First-principles data

| Formula | System | Method | Remark | Gibbs free energy of TS6 (Ge-N bond cleavage) relative to the separated reactants at 25 °C [kJ/mol] |
|---|---|---|---|---|
| the aqueous cleavage of the Ge-N bond of GeF3-NHGe(OH)3 (a cluster model of the oxidised surface of a nitride of Ge) by H2O2 (keeping its O-O bond) | 3 further explicit waters, etchant at 1 mol/L, associative path | PBE0-D3(BJ)/SMD//B3LYP-D4 | this method missed its lab check; no saddle was found, so a constrained structure stands in for it | 4.0 |